At the mBJ level, Sn₂GeSiO₈ (C2) shows a theoretical Eg of 4.88 eV.